gas-phase dissociation AlH2Ph → AlH2 + Ph by CCSD(T)//ωB97X-D3(BJ) (remark: not checked against measurements) → bond dissociation energy D_0 4.02 eV
amorphous SiO2 with 4.1 OH/nm², reaction O-H* + Mo(NtBu)2(NMe2)2 → O-Mo(NtBu)2(NMe2)* + HNMe2 (Mo(NtBu)2(NMe2)2 = bis(tert-butylimido)bis(dimethylamido)molybdenum) at a full inhibitor layer of bis(dimethylamino)dimethylsilane (bound by SiMe2(NMe2)2 + H* → SiC4H12N* + C2H7N; 2.1 per nm²), supercell area 1.45 nm², p_gas = 10 Pa by transition-state theory on r2SCAN+rVV10 (remark: not checked against measurements; from a constrained structure, not a true saddle; one patch of a glass that a learned potential made; the slab has a lower form; with estimated vibrations) → log10 of the net rate per site in s⁻¹ at 150 °C, for this reaction in the absence of competing ones -9.1, log10 of the net rate per site in s⁻¹ at 250 °C, for this reaction in the absence of competing ones -8.9, log10 of the net rate per site in s⁻¹ at 350 °C, for this reaction in the absence of competing ones -8.8
underdense amorphous InGaZnO4 of density 5.53 g/cm³, Zn atom (bonded to 4 O; 3.85 Å from the defect) at an O vacancy (charge +2; the missing O was bonded to 2 In and 1 Ga; nearest metals In at 2.1 Å, In at 2.5 Å, Ga at 2.6 Å, Ga at 3.2 Å and Zn at 3.6 Å) by HSE06 on r2SCAN geometries (remark: such values missed their lab check; a learned potential made the glass; includes a lasting rearrangement of the glass) → ⁶⁷Zn quadrupole coupling constant (C_Q) 22.9 MHz
O2 group replacing one Se atom in a suspended 1T-PtSe2 monolayer by r2SCAN+rVV10 (remark: depends on the cell's size; not checked against measurements) → zero-charge defect formation energy, reservoirs O2 gas and elemental solid Se -0.38 eV
a-Si3N4 with an areal density of 4.3 per nm² for NH2 and 4.3 per nm² for NH, TiCl4 adsorbed on a full inhibitor layer of acetylacetone (enol) (bound by Hacac + NH2* → C5H7O2* + NH3; 3.4 per nm²), less one molecule per cell,, supercell area 1.16 nm², p_gas = 10 Pa by transition-state theory on optB88-vdW//r2SCAN+rVV10 (remark: not checked against measurements; one patch of a glass that a learned potential made; the slab has a lower form; with estimated vibrations) → log10 of the equilibrium fractional coverage by the intact molecule at 250 °C, ignoring reactions -3.4
2H-tungsten(IV) selenide (P6_3/mmc, hexagonal), C_i by DD-RSH-CAM → nearest-neighbour distance dNN of C (neighbour: Se), charge 0 1.82 Å, nearest-neighbour distance dNN of C (neighbour: Se), charge -1 1.83 Å, nearest-neighbour distance dNN of C (neighbour: Se), charge -2 1.86 Å
bcc Mo(110) / 7.1 Cl atoms per nm² / bcc W(110) junction, bottom-to-top order, ≤0.3% strain, close-packed directions aligned by PBEsol+SOC + Landauer transport (remark: the same calculation in r2SCAN missed its lab check on sharp joins of pure metals; an idealized interface; a lower structure may exist) → resistance-area product 1.85 fΩ m², average electron reflection coefficient, incident from the bottom Mo 71.0 %, mean probability of electron backscattering into the upper W for incidence from that side 54.9 %, area-normalised Landauer conductance, G/A 0.3396 ×10¹⁵ S/m²
amorphous multicomponent oxide with In, Ga and Zn cations in a mole ratio of 2:1:1, O atom (neighbours Ga at 1.86 Å (which has 5 O), Zn at 1.87 Å (4 O), In at 2.05 Å (5 O); 2.51 Å from the defect) at an O vacancy (charge +2; the missing O was bonded to 2 In and 2 Zn; nearest metals Zn at 2.2 Å, Zn at 2.4 Å, In at 2.5 Å, In at 2.7 Å and Ga at 2.9 Å) by r2SCAN (remark: not checked against measurements; a learned potential made the glass; includes a lasting rearrangement of the glass; without the cell's charged background, about 0.2 eV higher per unit of positive charge; with the core hole its sign may differ) → O 1s binding energy shift without final-state effects, relative to the O average in the defect-free film 0.08 eV, defect-induced initial-state shift in the O 1s binding energy of the same atom 0.62 eV
gas-phase reaction SiBr(CH3)3 → Si(CH3)3 + Br by ωB97M-V//PBE0-D3(BJ) (remark: not checked against measurements) → reaction enthalpy ΔrH at T = 298 K 421.2 kJ mol⁻¹
H solute atom at the [0001]-tilt Σ7 (21-30) symmetric GB in hexagonal close-packed Ru, areal solute density 1/0.61 nm⁻² by PBEsol (remark: the same calculation in r2SCAN missed its lab check) → min E_seg vs. interstitial solute in bulk Ru (E_seg < 0: segregation favored) -0.31 eV
pristine NiSi(010) in the Pnma setting with b as the smallest lattice parameter, surface Ni atom (bonded to 4 Si, and to Br of the adsorbate; 0.2 Å above the adsorbate-free surface's top heavy atom) beside intact adsorbed HBr, coverage = 0.89/nm2 by r2SCAN ΔSCF on r2SCAN+rVV10 geometries (remark: its lab check passed, but had no case like this; the thin slab distorts; the surface is metastable, as it has a lower form; its calibration, in a metal, may not carry over; at best metastable, as a reacted form is lower) → binding energy of the Ni 2p3/2 photoemission line (zero at the Fermi level, calibrated using one measured line) 852.88 eV
diamond cubic Si (Fd-3m), Al on Si's site next to interstitial F, charge 0, atom: Al with 1 F at 1.79 Å and 3 Si at 2.39 Å, part of the defect by HSE06 ΔSCF on r2SCAN geometries (remark: such values missed their lab check, which had only other elements; one k-point can split like atoms by about 0.3 eV) → Al 2p core-level shift with respect to Al_Si in the -1 charge state 1.31 eV
clean Mo(110) versus β-Si3N4(0001) with surface densities of 6.0 nm⁻² OH and 6.0 nm⁻² NH, initial uptake of MoCl5 after the inhibitor pyridine (100 Pa; a layer with a one-molecule gap in each cell wherever it stays), precursor partial pressure 10 Pa by transition-state theory on rev-vdW-DF2//r2SCAN+rVV10 (no better than guessing on published processes) (remark: this method missed its lab check on sticking probabilities; first steps on ideal surfaces, not a film's selectivity; the slab has a lower form; this approach missed its lab check on selectivity; uptake on Mo(110) may be too high; uptake on hydroxylated Si3N4 may be too high) → log10(rate on Mo(110) / rate on hydroxylated Si3N4) at 250 °C 6.5, log10(rate on Mo(110) / rate on hydroxylated Si3N4) at 400 °C 5.9
transition state of the gas-phase abstraction Ir(MeCp)(cod) + H → Ir(cyclo[C(CH2)CHCHCHCH])(cod) + H2, doublet path; cod: 1,5-cyclooctadiene by ωB97X-D3(BJ) → modulus of the imaginary frequency ω‡ 1488 cm^-1, sum of Hirshfeld charges on the atoms of the first reactant 0.02 e, total spin population on the atoms of the first reactant 0.56
W(110) (clean surface), reaction Hf(NMe2)4 → Hf(NMe2)3* + NMe2* (Hf(NMe2)4 = tetrakis(dimethylamido)hafnium) at a full inhibitor layer of acetic acid (bound by AcOH → C2H3O2* + ½ H2; 7.4 per nm²), supercell area 1.48 nm², p_gas = 10 Pa by transition-state theory on r2SCAN+rVV10 (remark: not checked against measurements; from a constrained structure, not a true saddle; the inhibitors move aside, over an unknown barrier; with estimated vibrations) → log10 of the prefactor of the reaction from the adsorbed state in s⁻¹ at 250 °C 8.2, log10(k/s⁻¹) from the adsorbed state at 250 °C -51.3
the gas-phase dissociative ionization e⁻ + Ti(SiH3)Cl3 → TiCl3 + SiH3⁺ + 2 e⁻ by CCSD(T)//ωB97X-D3(BJ) (remark: not checked against measurements; some of this molecule's thresholds have a large triples correction) → 0 K thermochemical limit for the reaction 9.91 eV